DFT results

crystal	symmetry	method	result
C10H14ClMnN5O5	P-1	r²SCAN+rVV10	rigidity modulus 7.8 GPa; Young's modulus 21.0 GPa; Poisson's ratio ν 0.35; theoretical density 1.82 g/cm3; bulk modulus 20.6 GPa; universal anisotropy index (5G_V/G_R + K_V/K_R − 6) 3.0
LaYPd5Ge2	P4/mmm	r2SCAN meta-GGA	ħω_p (intraband, unscreened) 3.58 eV; lowest unscreened intraband plasma energy over electric-field directions 3.44 eV; lowest plasmon energy ħω_pl 12.83 eV; Q_LSP (−ε′/ε″) at 633 nm 0.10; absorptance averaged over the solar spectrum in the opaque limit 43 %; visible transmittance T_vis at a film thickness of 10 nm 22 %